At the rev-vdW-DF2 level, Ru(dmpd)2 adsorbed on Ru(10-15) precovered with 1.2 dmpd per nm² (1.69 nm² cell, dmpd: 2,4-dimethylpentadienyl) (remark: an adsorbed state may be short-lived) shows a shortest bond from adsorbate Ru to surface Ru of 2.70 Å, a shortest bond from adsorbate C to surface Ru of 2.12 Å, a shortest bond from adsorbate H to surface Ru of 1.84 Å, a longest Ru-C bond length within the adsorbate of 2.30 Å, a longest C-H bond length within the adsorbate of 1.22 Å and a longest C-C bond length within the adsorbate of 1.53 Å.